According to r²SCAN, VMnRuGa (F-43m, no. 216) has an interband ε<sub>2</sub> at 0.5 eV of 81, an interband ε<sub>2</sub> at 0.75 eV of 60, an interband ε<sub>2</sub> at 1 eV of 37, an interband ε<sub>2</sub> at 1.25 eV of 23, an interband ε<sub>2</sub> at 1.5 eV of 25 and an interband ε<sub>2</sub> at 2 eV of 32.

According to r²SCAN, LaSc<sub>3</sub>Ni<sub>8</sub> (P3m1, no. 156) has an interband ε<sub>2</sub> at 0.5 eV of 93, an interband ε<sub>2</sub> at 0.75 eV of 64, an interband ε<sub>2</sub> at 1 eV of 48, an interband ε<sub>2</sub> at 1.25 eV of 41, an interband ε<sub>2</sub> at 1.5 eV of 34 and an interband ε<sub>2</sub> at 2 eV of 25.

At the r²SCAN level, ordered PdIn<sub>0.75</sub>Al<sub>0.25</sub> (R3, no. 146) shows an interband ε<sub>2</sub> at 3 eV of 12 and an interband ε<sub>2</sub> at 5 eV of 6.0.

At the r²SCAN level, Ca<sub>2</sub>Rh<sub>5</sub>InGe<sub>2</sub> (P4/mbm, no. 127) shows an interband ε<sub>2</sub> at 3 eV of 9.1 and an interband ε<sub>2</sub> at 5 eV of 8.1.

At the r²SCAN level, SrPtZn<sub>2</sub>Ge (Imm2, no. 44) shows an interband ε<sub>2</sub> at 3 eV of 8.4 and an interband ε<sub>2</sub> at 5 eV of 6.5.

According to r²SCAN, Pd<sub>5</sub>Sb<sub>2</sub> (P6<sub>3</sub>cm, no. 185) has an interband ε<sub>2</sub> at 0.5 eV of 140, an interband ε<sub>2</sub> at 0.75 eV of 60, an interband ε<sub>2</sub> at 1 eV of 41, an interband ε<sub>2</sub> at 1.25 eV of 32, an interband ε<sub>2</sub> at 1.5 eV of 24 and an interband ε<sub>2</sub> at 2 eV of 17.

At the r²SCAN level, Sc<sub>2</sub>InIrO<sub>8</sub> (Cmmm, no. 65) shows an interband ε<sub>2</sub> at 3 eV of 2.2 and an interband ε<sub>2</sub> at 5 eV of 1.1.

At the r²SCAN+rVV10 level, SbTeSe<sub>3</sub> (P2<sub>1</sub>/m, no. 11) shows an interband ε<sub>2</sub> at 3 eV of 13 and an interband ε<sub>2</sub> at 5 eV of 6.3.

According to r²SCAN, BaInGa (P4/nmm, no. 129) has an interband ε<sub>2</sub> at 3 eV of 15 and an interband ε<sub>2</sub> at 5 eV of 4.1.

According to r²SCAN, BaPdAuSn2 (P4/nmm) has an interband ε<sub>2</sub> at 3 eV of 8.3 and an interband ε<sub>2</sub> at 5 eV of 5.7.

At the r²SCAN level, LaScAl6 (P-6m2) shows an interband ε<sub>2</sub> at 0.5 eV of 62, an interband ε<sub>2</sub> at 0.75 eV of 32, an interband ε<sub>2</sub> at 1 eV of 40, an interband ε<sub>2</sub> at 1.25 eV of 44, an interband ε<sub>2</sub> at 1.5 eV of 35 and an interband ε<sub>2</sub> at 2 eV of 35.

At the r²SCAN level, CaNi<sub>5</sub>P<sub>2</sub> (Immm, no. 71) shows an interband ε<sub>2</sub> at 0.5 eV of 88, an interband ε<sub>2</sub> at 0.75 eV of 44, an interband ε<sub>2</sub> at 1 eV of 27, an interband ε<sub>2</sub> at 1.25 eV of 23, an interband ε<sub>2</sub> at 1.5 eV of 20 and an interband ε<sub>2</sub> at 2 eV of 14.

According to r²SCAN, Sc<sub>4</sub>Pt<sub>3</sub>Au (R-3m, no. 166) has an interband ε<sub>2</sub> at 3 eV of 3.4 and an interband ε<sub>2</sub> at 5 eV of 15.

At the r²SCAN level, Sc6Al2ON (Fm-3m) shows an interband ε<sub>2</sub> at 0.5 eV of 2.7, an interband ε<sub>2</sub> at 0.75 eV of 0.85, an interband ε<sub>2</sub> at 1 eV of 6.1, an interband ε<sub>2</sub> at 1.25 eV of 11, an interband ε<sub>2</sub> at 1.5 eV of 16 and an interband ε<sub>2</sub> at 2 eV of 25.

According to r²SCAN, PdZn3 (Pmmn) has an interband ε<sub>2</sub> at 0.5 eV of 48, an interband ε<sub>2</sub> at 0.75 eV of 24, an interband ε<sub>2</sub> at 1 eV of 22, an interband ε<sub>2</sub> at 1.25 eV of 22, an interband ε<sub>2</sub> at 1.5 eV of 22 and an interband ε<sub>2</sub> at 2 eV of 11.

According to r²SCAN, Sc<sub>3</sub>Pt<sub>3</sub>Al<sub>2</sub> (P6<sub>3</sub>/mcm, no. 193) has an interband ε<sub>2</sub> at 3 eV of 12 and an interband ε<sub>2</sub> at 5 eV of 12.

According to r²SCAN, YTaIr<sub>2</sub>Al (I-4m2, no. 119) has an interband ε<sub>2</sub> at 3 eV of 13 and an interband ε<sub>2</sub> at 5 eV of 10.

At the r²SCAN level, TaCoRh2 (P4/mmm) shows an interband ε<sub>2</sub> at 3 eV of 31 and an interband ε<sub>2</sub> at 5 eV of 9.7.

According to r²SCAN, LaAu<sub>3</sub>In<sub>4</sub> (P4/mmm, no. 123) has an interband ε<sub>2</sub> at 3 eV of 14 and an interband ε<sub>2</sub> at 5 eV of 4.8.

According to r²SCAN, YRhIr2B (P4/mmm) has an interband ε<sub>2</sub> at 3 eV of 21 and an interband ε<sub>2</sub> at 5 eV of 11.

According to r²SCAN, NiRh3Ge4 (Pm) has an interband ε<sub>2</sub> at 0.5 eV of 23, an interband ε<sub>2</sub> at 0.75 eV of 16, an interband ε<sub>2</sub> at 1 eV of 15, an interband ε<sub>2</sub> at 1.25 eV of 20, an interband ε<sub>2</sub> at 1.5 eV of 24 and an interband ε<sub>2</sub> at 2 eV of 21.

At the r²SCAN+rVV10 level, AgInTiTe3 (P21/m) shows an interband ε<sub>2</sub> at 3 eV of 14 and an interband ε<sub>2</sub> at 5 eV of 8.2.

According to r²SCAN+rVV10, Ba<sub>4</sub>BiTe<sub>3</sub> (Pm-3m, no. 221) has an interband ε<sub>2</sub> at 0.5 eV of 2.3, an interband ε<sub>2</sub> at 0.75 eV of 0.34, an interband ε<sub>2</sub> at 1 eV of 0.83, an interband ε<sub>2</sub> at 1.25 eV of 1.1, an interband ε<sub>2</sub> at 1.5 eV of 0.66 and an interband ε<sub>2</sub> at 2 eV of 1.6.

At the r²SCAN+rVV10 level, BaAg<sub>2</sub>GaTe<sub>4</sub> (I-42m, no. 121) shows an interband ε<sub>2</sub> at 0.5 eV of 10, an interband ε<sub>2</sub> at 0.75 eV of 7.7, an interband ε<sub>2</sub> at 1 eV of 4.5, an interband ε<sub>2</sub> at 1.25 eV of 2.8, an interband ε<sub>2</sub> at 1.5 eV of 2.9 and an interband ε<sub>2</sub> at 2 eV of 3.3.